C49 TiSi2 (Cmcm), interstitial C / r2SCAN-L / binding energy of a single interstitial C atom: -2.38 eV / ΔV on adding one C atom: 11.3 Å^3 / net cell magnetic moment change ΔM for one added C atom: 0.00 Bohr magnetons